crystal; case; functional; strain energy [meV atom⁻¹]; mean in-plane stress (σxx + σyy)/2 (negative in compression) [N/m]
C; sheet, +1.2% biaxial strain in its plane; r²SCAN; 9.576; 4.867